| Formula | Case | Method | Remark | Highest-frequency Γ mode without LO–TO splitting [1/cm] |
|---|---|---|---|---|
| L21 TiCu$_{2}$Al | uniaxial [110] strain of +3%, laterally clamped | DFT (PBEsol) | without LO-TO splitting | 292 |